Computed values

## α-cristobalite SiO2(101) surface with 4.9 single silanol groups/nm², reaction O-H* + SnMe4 → O-SnMe3* + CH4 (first ligand exchange), slab area 1.63 nm² per cell
r²SCAN+rVV10 results
highest occupied level of the slab (after the step, with any gaseous product gone, relative to vacuum): -6.98 eV
lowest unoccupied level of the slab (after the step, with any gaseous product gone, relative to vacuum): -1.24 eV
change in the cell's outward dipole (after the step, with any gaseous product gone, from the surface before the step): 0.42 e Å